Calculated properties

Mo₄Ta₅ (I4/mmm) by EAM (force field) => minimum optical phonon frequency ω_min at the Γ point (imaginary modes negative) 73.06 cm⁻¹
CoFe₂B₂ (P4/mbm) by PET-OMat-S (machine-learned potential) => minimum optical phonon frequency ω_min at the Γ point (imaginary modes negative) 168.3 cm⁻¹
Sr2CdO3 (Immm) by GGA-PBEsol => minimum optical phonon frequency ω_min at the Γ point (imaginary modes negative) 62.96 cm⁻¹
SrSiV2O8 (P-3) by LDA+U => minimum optical phonon frequency ω_min at the Γ point (imaginary modes negative) 78.42 cm⁻¹
Pd₂Y₃ (P4/mbm) by SevenNet-l3i5 (machine-learned potential) => minimum optical phonon frequency ω_min at the Γ point (imaginary modes negative) 52.08 cm⁻¹
AlCoHf (P-62m) by GGA-PBEsol => minimum optical phonon frequency ω_min at the Γ point (imaginary modes negative) 104.9 cm⁻¹
Cu₂PdY₃Mg₃ (P-62m) by SevenNet-0 (machine-learned potential) => minimum optical phonon frequency ω_min at the Γ point (imaginary modes negative) 69.02 cm⁻¹
Sc3Zn2Ga (P4/mmm) by SevenNet-l3i5 (machine-learned potential) => minimum optical phonon frequency ω_min at the Γ point (imaginary modes negative) 84.99 cm⁻¹
BaAg2Al (P63/mmc) by MACE-MPA-0 (machine-learned potential) => minimum optical phonon frequency ω_min at the Γ point (imaginary modes negative) 37.32 cm⁻¹
MnFe6Al5 (Cmmm) by r²SCAN (remark: doubtful: it relaxed to a cell whose proportions differ from the given one's by over 8%) => minimum optical phonon frequency ω_min at the Γ point (imaginary modes negative) -51.97 cm⁻¹
Co6Pd (I4/mmm) by GGA-PBEsol => minimum optical phonon frequency ω_min at the Γ point (imaginary modes negative) 95.86 cm⁻¹
AuTa₈ (I4/mmm) by EAM (force field) => minimum optical phonon frequency ω_min at the Γ point (imaginary modes negative) 59.51 cm⁻¹
Pt₄La₄Sr (I4/m) by SevenNet-l3i5 (machine-learned potential) => minimum optical phonon frequency ω_min at the Γ point (imaginary modes negative) 28.15 cm⁻¹
Ni₃CoFe (Cmcm) by GGA-PBEsol => minimum optical phonon frequency ω_min at the Γ point (imaginary modes negative) 138.8 cm⁻¹
Cu₂NiCo₄ (R3m) by EAM (force field) => minimum optical phonon frequency ω_min at the Γ point (imaginary modes negative) 54.58 cm⁻¹
ZnCd₃S₃Te (R3m) by Stillinger-Weber (force field) => minimum optical phonon frequency ω_min at the Γ point (imaginary modes negative) 104.1 cm⁻¹
SnCdAsSb (R3m) by GGA-PBEsol => minimum optical phonon frequency ω_min at the Γ point (imaginary modes negative) 35.14 cm⁻¹
CsGaBiH (P3m1) by GGA-PBEsol => minimum optical phonon frequency ω_min at the Γ point (imaginary modes negative) 57.46 cm⁻¹
ordered Ba₀.₅Ca₀.₅Au (Fm-3m) by PET-MAD-S 1.6 (machine-learned potential) => minimum optical phonon frequency ω_min at the Γ point (imaginary modes negative) 51.17 cm⁻¹
Zn₃HgSTe₃ (Amm2) by Stillinger-Weber (force field) => minimum optical phonon frequency ω_min at the Γ point (imaginary modes negative) 56.84 cm⁻¹
Al₄Co₃Mn (P4/mmm) by GGA-PBEsol => minimum optical phonon frequency ω_min at the Γ point (imaginary modes negative) 132.9 cm⁻¹
Pb5SSe2Te2 (Immm) by PET-OMat-S (machine-learned potential) => minimum optical phonon frequency ω_min at the Γ point (imaginary modes negative) -64.27 cm⁻¹
Ga₂Co₂Sr (I4/mmm) by GGA-PBEsol => minimum optical phonon frequency ω_min at the Γ point (imaginary modes negative) 96.61 cm⁻¹
SrAsH (P2₁/m) by PET-OMat-S (machine-learned potential) => minimum optical phonon frequency ω_min at the Γ point (imaginary modes negative) 56.60 cm⁻¹
ZnPdRhMg (F-43m) by GGA-PBEsol => minimum optical phonon frequency ω_min at the Γ point (imaginary modes negative) 161.0 cm⁻¹
Ag₅Zr₃ (P4/mmm) by GGA-PBEsol => minimum optical phonon frequency ω_min at the Γ point (imaginary modes negative) 66.11 cm⁻¹
AuPd₆Fe₂ (Fmmm) by MACE-MPA-0 (machine-learned potential) => minimum optical phonon frequency ω_min at the Γ point (imaginary modes negative) 84.05 cm⁻¹
AlPtMnTi (F-43m) by GGA-PBEsol => minimum optical phonon frequency ω_min at the Γ point (imaginary modes negative) 224.9 cm⁻¹
Zn₃Se₂Te (I-4m2) by MACE-MPA-0 (machine-learned potential) => minimum optical phonon frequency ω_min at the Γ point (imaginary modes negative) 51.00 cm⁻¹
Mo₂SSe₂Te (Cm) by PET-OMat-S+D3(BJ) (machine-learned potential) => minimum optical phonon frequency ω_min at the Γ point (imaginary modes negative) 101.5 cm⁻¹
Ga₂Co₃Fe (P4/mmm) by GGA-PBEsol => minimum optical phonon frequency ω_min at the Γ point (imaginary modes negative) 135.2 cm⁻¹
ZnIr₃ (Imm2) by PET-OMat-S (machine-learned potential) => minimum optical phonon frequency ω_min at the Γ point (imaginary modes negative) 97.00 cm⁻¹